Simulation summary

With MS-PBEl, we obtain for ordered Al0.5Ga0.5 [R-3m] (-1.5% biaxial strain in the (0001) plane ({111} of the parent cubic lattice)) (remark: doubtful) a density of states N(E) averaged over approximately EF ± 0.4 eV of 0.374 states/eV per atom.

Calculations on Sc3InN2 [P63/mmc] with r2SCAN-L (remark: doubtful) yield a density of states N(E) averaged over approximately EF ± 0.4 eV of 0.346 states/eV per atom.

Calculations on a neutral Sc-on-In antisite in MgSc2In [Cmcm] (32-atom cell) with HSE06 hybrid DFT yield a density of states N(E) averaged over approximately EF ± 0.4 eV of 0.645 states/eV per atom.

With HSE03, we obtain for Y2RhPt5 [Pbam] a density of states N(E) averaged over approximately EF ± 0.4 eV of 0.668 states/eV per atom.

Calculations on the neutral Zn vacancy (site 3 of 4) in Zn8IrMg3 [Cm] (36-atom host supercell) with DFT-LDA (remark: doubtful: a label or description may not fit the structure that was computed) yield a density of states N(E) averaged over approximately EF ± 0.4 eV of 0.245 states/eV per atom.

Calculations on the neutral Hf vacancy in AlAuNiHf [P-3m1] (32-atom host supercell) with MS-PBEl yield a density of states N(E) averaged over approximately EF ± 0.4 eV of 0.441 states/eV per atom.

With r2SCAN+SOC, we obtain for Ti substituting for Nb in NbMo3 [P4/mmm] (1 in 8) a density of states N(E) averaged over approximately EF ± 0.4 eV of 0.528 states/eV per atom.

With DFT (PBEsol), we obtain for neutral antisite Pt on the Ge sublattice in Pt4CaGe2 [P42/mnm] (28-atom host supercell) a density of states N(E) averaged over approximately EF ± 0.4 eV of 0.438 states/eV per atom.